Simulation summary

| Crystal | Case | Method | Remark | Result |
|---|---|---|---|---|
| initially bare monoclinic HfO2(-111), then modified (O replaced by 2 F: 0.8 per nm²) | recoil ejection of HfF from the surface, kick along the outward normal to the group HfF as a whole with ligands that it shared with its neighbours, which has 5 Hf-O, 1 Hf-F and 1 F-Hf bonds to the surface and whose Hf lies 1.23 Å below the highest atom, 1.31 nm² cell at 0 K, one trajectory after a recoil of 19.28 eV, the departing fragment being the kicked atoms with any ligands that hung on them, less any that have broken away | r2SCAN molecular dynamics | may be off, as the trajectory didn't conserve energy well | kinetic energy of the departing fragment along the normal (at 146.69 fs) 1.94 eV; kinetic energy of the departing fragment along the normal (at 186.24 fs) 1.62 eV; kinetic energy of the departing fragment along the normal (at 226.66 fs) 1.19 eV; kinetic energy of the departing fragment along the normal (at 275.3 fs) 1.07 eV; kinetic energy of the departing fragment along the normal (at 327.47 fs) 1.05 eV |
| diffusion of the pair of substitutional Cl and a vacancy on Ru sites along the Σ5 (310)[001] symmetric tilt grain boundary in CsCl-type RuAl | - | RPBE | not checked against measurements | segregation energy from the same defect in bulk RuAl (negative if bound) -2.32 eV |